Formula	Space group	Method	Total magnetic moment per atom [μB/atom]
Li$_{5}$PuO$_{6}$	C2/m, monoclinic	r2SCAN+U	0.00
AgRh$_{5}$Se$_{8}$	F-43m, cubic	r2SCAN	0.00
cesium rubidium ruthenium chloride (CsRb2RuCl6)	R-3m, #166	r2SCAN+rVV10	0.10
Mg$_{14}$FeSb	P-6m2, hexagonal	r2SCAN	0.18
CoV$_{3}$S$_{8}$	P6$_{3}$mc, hexagonal	r2SCAN	0.17
VCrCoPt	Pmmm, orthorhombic	r2SCAN	0.68
Na$_{2}$ScPuS$_{4}$	P2/m, monoclinic	r2SCAN	0.00
HfMnSb	Pnma	r2SCAN	0.00
Ti$_{2}$MnIr$_{2}$CuGa$_{2}$	P-4m2, tetragonal	r2SCAN	0.00
NiSeO2	P1	r2SCAN+U	0.00
GdFeTeO$_{6}$	P-31c, trigonal	r2SCAN+U	0.00
Ti3Co4Al	P4/mmm	r2SCAN	0.37
Ti$_{5}$Co$_{4}$Zn	P4/mmm, tetragonal	r2SCAN	0.00
C$_{4}$H$_{12}$CuN$_{10}$O$_{8}$	P2$_{1}$/c, monoclinic	r2SCAN+rVV10	0.03
PbCePdS3	P21/m	r2SCAN	0.00
CsMo2O3(PO4)2	P21/c	r2SCAN+U	0.00
cerium palladium silicide (CePd2Si2)	I4/mmm, #139	r2SCAN	0.00
LiPbCrCl$_{6}$	P-31c, trigonal	r2SCAN+U	0.00
TlPuV2O8	C2/m	r2SCAN	0.25
NiCrCl$_{6}$	P-31m, trigonal	r2SCAN+U+rVV10	0.50
UPdSb	P6$_{3}$/mmc, hexagonal	r2SCAN	1.00
Y$_{6}$RhSn$_{2}$	P-62m, hexagonal	r2SCAN	0.27
V$_{4}$Al$_{5}$	C2/m, monoclinic	r2SCAN	0.00
MgMoFe$_{4}$	F-43m, cubic	r2SCAN	1.30
Zr$_{3}$Ti$_{2}$Rh$_{3}$	Immm, orthorhombic	r2SCAN	0.14
K3UNb2O9	P-3m1	r2SCAN+U	0.07
Sc$_{5}$CoGa$_{2}$	Pbam, orthorhombic	r2SCAN	0.00
FeI2Br	Imm2	r2SCAN+U+rVV10	0.00
Ca$_{3}$Mn$_{2}$N$_{4}$	Pnna, orthorhombic	r2SCAN	0.00
KSrMnBr$_{6}$	P-31c, trigonal	r2SCAN+U+rVV10	0.44
LiPbNp2O8	C2/m	r2SCAN	0.08
CsRhUSe$_{3}$	Cmcm, orthorhombic	r2SCAN+rVV10	0.00